First-principles data

Q: What does r2SCAN meta-GGA give for PbAgSc (space group P63/mmc)?
A: The density is 9.04 g/cm^3, the cohesive energy (E_coh) is 3.51 eV atom⁻¹ and the electronic density of states at the Fermi level N(EF) is 0.483 per eV per atom.

Task: estimate the r2SCAN meta-GGA result for the (112) facet of Ga4Fe10V5Ge (space group I4/m).
Answer: E_vac − EF 4.08 eV

Q: What does r2SCAN meta-GGA give for Ga5NiSr2Si (space group Cmcm)?
A: The density is 5.59 g/cm^3, the ΔE vs. competing phases is 71 meV atom⁻¹, the cohesive energy (E_coh) is 3.48 eV atom⁻¹ and the electronic density of states at the Fermi level N(EF) is 0.41 per eV per atom.

Q: What does r2SCAN meta-GGA give for Fe2ThAs2 (space group I4/mmm)?
A: The enthalpy of formation is -0.66 eV atom⁻¹.

Task: estimate the r2SCAN meta-GGA result for AuZrMg2 (space group P-3m1).
Answer: computed E_gap 0.00 eV

Q: What does r2SCAN meta-GGA give for FeSi3 (space group Cmmm)?
A: The density is 4.37 g/cm^3, the ΔE vs. competing phases is 193 meV atom⁻¹, the cohesive energy (E_coh) is 4.69 eV atom⁻¹ and the electronic density of states at the Fermi level N(EF) is 0.32 per eV per atom.

Q: What does r2SCAN meta-GGA give for SmBiO4 (space group P21/c)?
A: The cell volume per atom is 13.8 Å3/atom.

Task: estimate the r2SCAN meta-GGA result for ZnSi2O5 (space group Cmme).
Answer: enthalpy of formation -2.65 eV atom⁻¹

Task: estimate the GW (G0W0 from r2SCAN) result for Cs6Pb3SnTe (space group P63mc) (start: r²SCAN).
Answer: computed E_gap 1.74 eV

Task: estimate the HSE06 hybrid DFT result for Be23Si3P14 (space group Pm).
Answer: computed E_gap 0.68 eV

Task: estimate the r2SCAN meta-GGA result for the (111) facet of alpha-Ca3N2.
Answer: ionisation energy 2.38 eV

Q: What does r2SCAN+rVV10 give for WBa2S5 (space group P21/c)?
A: The computed E_gap is 1.38 eV.

Task: estimate the r2SCAN meta-GGA result for RuCaSiSe5 (space group Pca21).
Answer: computed Eg^dir 1.33 eV

Task: estimate the r2SCAN meta-GGA result for ZrTi3Mo2Fe12 (space group P-62m).
Answer: net magnetic moment μ 1.43 μB/atom

Task: estimate the r2SCAN+U result for Ni2SiO3(O2) (space group P-6m2).
Answer: net magnetic moment μ 0.00 μB/atom

Q: What does r2SCAN+rVV10 give for NbKO2 (space group P63/mmc)?
A: The cell volume per atom is 12.5 Å3/atom.